DFT results

## PtCuSb2 [P-3m1]
rSCAN results
theoretical E$_{gap}$: 0.00 eV

## triclinic AlPS$_{3}$Se [#1]
LDA results
direction-averaged optical dielectric constant: 5.583
long-wavelength index of refraction (isotropic average): 2.363